DFT results

When Cd₄P₆ICl [C2, no. 5] is calculated with revPBE (remark: doubtful: it includes the strain energy of another functional's geometry), the formation energy is -0.31 eV/atom.

When a neutral Ga vacancy in InGaAl₂N₄ [I4̄, no. 82] (40-site supercell, all Δμ = 0 relative to the elemental phases) is calculated with PBE+D3(BJ) (remark: doubtful: it includes the strain energy of another functional's geometry), the formation energy E_f is 7.23 eV.